Au2Ge3 (space group P6_3/mmc) | PET-OMAD-S (machine-learned potential) | elastic constant C44 4.93 GPa | Poisson's ratio (Hill average) 0.449 | longitudinal speed of sound in a polycrystal 3.253 km/s | transverse speed of sound in a polycrystal 0.992 km/s | elastic Debye temperature 124.8 K
Cd5HgSe4Te2 (space group P3m1) | r2SCAN | elastic constant C44 11.79 GPa | Poisson's ratio (Hill average) 0.363 | longitudinal speed of sound in a polycrystal 3.325 km/s | transverse speed of sound in a polycrystal 1.541 km/s | elastic Debye temperature 164.3 K
ScY4Sb5 (space group I4/m) | MACE-MPA-0 (machine-learned potential) | elastic constant C44 24.70 GPa | Poisson's ratio (Hill average) 0.248 | longitudinal speed of sound in a polycrystal 4.312 km/s | transverse speed of sound in a polycrystal 2.496 km/s | elastic Debye temperature 268.0 K
ordered Cd0.4Zn0.6Te (space group I-4m2) | Stillinger-Weber (force field) | elastic constant C44 21.52 GPa | Poisson's ratio (Hill average) 0.318 | longitudinal speed of sound in a polycrystal 3.613 km/s | transverse speed of sound in a polycrystal 1.866 km/s | elastic Debye temperature 199.0 K
Fe6N (space group P-31m) | SevenNet-l3i5 (machine-learned potential) | elastic constant C44 59.75 GPa | Poisson's ratio (Hill average) 0.348 | longitudinal speed of sound in a polycrystal 5.843 km/s | transverse speed of sound in a polycrystal 2.822 km/s | elastic Debye temperature 427.2 K
Al3Cu2Pt (space group P-3m1) | PET-OMat-S (machine-learned potential) | elastic constant C44 30.60 GPa | Poisson's ratio (Hill average) 0.401 | longitudinal speed of sound in a polycrystal 4.652 km/s | transverse speed of sound in a polycrystal 1.893 km/s | elastic Debye temperature 266.3 K
TiW8 (space group I4/mmm) | MACE-MPA-0 (machine-learned potential) | elastic constant C44 123.7 GPa | Poisson's ratio (Hill average) 0.321 | longitudinal speed of sound in a polycrystal 5.428 km/s | transverse speed of sound in a polycrystal 2.789 km/s | elastic Debye temperature 368.7 K
SrLiSb (space group P63/mmc) | MACE-MPA-0 (machine-learned potential) | elastic constant C44 31.94 GPa | Poisson's ratio (Hill average) 0.191 | longitudinal speed of sound in a polycrystal 4.194 km/s | transverse speed of sound in a polycrystal 2.593 km/s | elastic Debye temperature 280.9 K
TiSiSe (space group P4/nmm) | PET-OMAD-S (machine-learned potential) | elastic constant C44 86.27 GPa | Poisson's ratio (Hill average) 0.226 | longitudinal speed of sound in a polycrystal 6.384 km/s | transverse speed of sound in a polycrystal 3.799 km/s | elastic Debye temperature 499.9 K
ZrMnPd6 (space group P4/mmm) | PET-OMat-S (machine-learned potential) | elastic constant C44 90.30 GPa | Poisson's ratio (Hill average) 0.305 | longitudinal speed of sound in a polycrystal 4.735 km/s | transverse speed of sound in a polycrystal 2.507 km/s | elastic Debye temperature 333.0 K
La4MgIn3 (space group R-3m) | PET-OMat-S (machine-learned potential) | elastic constant C44 15.26 GPa | Poisson's ratio (Hill average) 0.319 | longitudinal speed of sound in a polycrystal 3.272 km/s | transverse speed of sound in a polycrystal 1.686 km/s | elastic Debye temperature 178.7 K
Al6Cu2CoRu (space group P3m1) | PET-OMat-S (machine-learned potential) | elastic constant C44 69.22 GPa | Poisson's ratio (Hill average) 0.262 | longitudinal speed of sound in a polycrystal 6.529 km/s | transverse speed of sound in a polycrystal 3.705 km/s | elastic Debye temperature 499.5 K
Ge5Si3 (space group P-4m2) | GFN1-xTB (tight binding) | elastic constant C44 45.25 GPa | Poisson's ratio (Hill average) 0.289 | Vickers hardness (empirical estimate) 5.675 GPa | longitudinal speed of sound in a polycrystal 5.640 km/s | transverse speed of sound in a polycrystal 3.074 km/s | elastic Debye temperature 357.1 K
AuCaAs (space group P-6m2) | PET-OMAD-S (machine-learned potential) | elastic constant C44 19.89 GPa | Poisson's ratio (Hill average) 0.312 | longitudinal speed of sound in a polycrystal 3.650 km/s | transverse speed of sound in a polycrystal 1.909 km/s | elastic Debye temperature 226.4 K
PtZn2Ge (space group P63/mmc) | MACE-MPA-0 (machine-learned potential) | elastic constant C44 26.73 GPa | Poisson's ratio (Hill average) 0.406 | longitudinal speed of sound in a polycrystal 3.821 km/s | transverse speed of sound in a polycrystal 1.523 km/s | elastic Debye temperature 202.7 K
CIN (space group P4/nmm) | rVV10 | elastic constant C44 4.37 GPa
Rh3Mn2Cd (space group P4/mmm) | PET-OMat-S (machine-learned potential) | elastic constant C44 82.93 GPa | Poisson's ratio (Hill average) 0.314 | longitudinal speed of sound in a polycrystal 4.818 km/s | transverse speed of sound in a polycrystal 2.510 km/s | elastic Debye temperature 340.2 K
PtTa2 (space group I4/mmm) | PBEsol | elastic constant C44 84.30 GPa
NiCa3O4 (space group R-3c) | MACE-MPA-0 (machine-learned potential) | elastic constant C44 56.37 GPa | Poisson's ratio (Hill average) 0.274 | longitudinal speed of sound in a polycrystal 6.579 km/s | transverse speed of sound in a polycrystal 3.673 km/s | elastic Debye temperature 512.5 K
HgCd2S2Se (space group P3m1) | MACE-MPA-0 (machine-learned potential) | elastic constant C44 11.25 GPa | Poisson's ratio (Hill average) 0.371 | longitudinal speed of sound in a polycrystal 3.335 km/s | transverse speed of sound in a polycrystal 1.508 km/s | elastic Debye temperature 167.1 K
ZrRuCuAl (space group F-43m) | PBEsol | elastic constant C44 68.24 GPa | Poisson's ratio (Hill average) 0.374 | longitudinal speed of sound in a polycrystal 5.464 km/s | transverse speed of sound in a polycrystal 2.451 km/s | elastic Debye temperature 333.1 K
CdHgZnSe3 (space group P3m1) | Stillinger-Weber (force field) | elastic constant C44 21.21 GPa | Poisson's ratio (Hill average) 0.306 | longitudinal speed of sound in a polycrystal 3.738 km/s | transverse speed of sound in a polycrystal 1.976 km/s | elastic Debye temperature 221.8 K
ZnCu2Ag2 (space group R-3m) | PET-OMat-S (machine-learned potential) | elastic constant C44 22.51 GPa | Poisson's ratio (Hill average) 0.384 | longitudinal speed of sound in a polycrystal 3.926 km/s | transverse speed of sound in a polycrystal 1.706 km/s | elastic Debye temperature 233.2 K
Co3Pd2Pt3 (space group P3m1) | MACE-MPA-0 (machine-learned potential) | elastic constant C44 48.46 GPa | Poisson's ratio (Hill average) 0.344 | longitudinal speed of sound in a polycrystal 4.540 km/s | transverse speed of sound in a polycrystal 2.211 km/s | elastic Debye temperature 305.6 K
Ba3Y2MoO9 (space group P-3m1) | PET-OMat-S (machine-learned potential) | elastic constant C44 70.67 GPa | Poisson's ratio (Hill average) 0.264 | longitudinal speed of sound in a polycrystal 5.886 km/s | transverse speed of sound in a polycrystal 3.334 km/s | elastic Debye temperature 439.1 K
Y2IrZn (space group P4/mmm) | SevenNet-l3i5 (machine-learned potential) | elastic constant C44 26.55 GPa | Poisson's ratio (Hill average) 0.373 | longitudinal speed of sound in a polycrystal 3.710 km/s | transverse speed of sound in a polycrystal 1.671 km/s | elastic Debye temperature 201.2 K
GaZnAg6 (space group P4/mmm) | PET-MAD-S 1.6 (machine-learned potential) | elastic constant C44 36.97 GPa | Poisson's ratio (Hill average) 0.366 | longitudinal speed of sound in a polycrystal 3.388 km/s | transverse speed of sound in a polycrystal 1.558 km/s | elastic Debye temperature 204.2 K
CdZn3S4 (space group P-4m2) | MACE-MPA-0 (machine-learned potential) | elastic constant C44 37.06 GPa | Poisson's ratio (Hill average) 0.322 | longitudinal speed of sound in a polycrystal 4.884 km/s | transverse speed of sound in a polycrystal 2.502 km/s | elastic Debye temperature 299.7 K
Ni4AgCo3 (space group P4/mmm) | MACE-MPA-0 (machine-learned potential) | elastic constant C44 102.5 GPa | Poisson's ratio (Hill average) 0.290 | longitudinal speed of sound in a polycrystal 5.781 km/s | transverse speed of sound in a polycrystal 3.144 km/s | elastic Debye temperature 458.3 K
CTe2 (space group R-3m) | SevenNet-0+D3(BJ) (machine-learned potential) (remark: doubtful: it relaxed to a cell whose proportions differ from the given one's by over 8%) | elastic constant C44 1.96 GPa | Poisson's ratio (Hill average) 0.344
MoCoFe2 (space group P4/mmm) | MACE-MPA-0 (machine-learned potential) | elastic constant C44 130.6 GPa | Poisson's ratio (Hill average) 0.301 | longitudinal speed of sound in a polycrystal 5.218 km/s | transverse speed of sound in a polycrystal 2.784 km/s | elastic Debye temperature 408.0 K
TaGe (space group Fm-3m) | r2SCAN | elastic constant C44 38.43 GPa | Poisson's ratio (Hill average) 0.304 | longitudinal speed of sound in a polycrystal 4.712 km/s | transverse speed of sound in a polycrystal 2.499 km/s | elastic Debye temperature 318.1 K